Calculated properties

| Crystal | System | Method | Remark | Result |
|---|---|---|---|---|
| bare Cu(111) surface | inhibitor layer of 1,2-ethanedithiol (bound by ethanedithiol → C2H5S2* + ½ H2), 1.48 nm² cell | RPBE//r²SCAN+rVV10 | r2SCAN+rVV10 missed its lab check on layers' densities and losses | ΔE per molecule added, θ = 0 → 0.7 nm⁻² -0.29 eV; ΔE per molecule added, θ = 0.7 → 1.3 nm⁻² -0.17 eV; ΔE per molecule added, θ = 1.3 → 2 nm⁻² -0.09 eV; ΔE per molecule added, θ = 2 → 2.7 nm⁻² 0.07 eV; ΔE per molecule added, θ = 2.7 → 3.4 nm⁻² 0.61 eV; ΔE per molecule added, θ = 3.4 → 4 nm⁻² 0.46 eV |
| amorphous HfO$_{2}$ surface with an OH density of 6.7 nm⁻² | inhibitor layer of pyrrole (bound by pyrrole + OH* → C4H4N* + H2O), 1.19 nm² cell | optB88-vdW//r²SCAN+rVV10 | r2SCAN+rVV10 missed its lab check on layers' densities and losses; one patch of a glass that a learned potential made | ΔE per molecule added, θ = 0 → 0.8 nm⁻² 0.17 eV; ΔE per molecule added, θ = 0.8 → 1.7 nm⁻² 0.49 eV; ΔE per molecule added, θ = 1.7 → 2.5 nm⁻² 0.64 eV |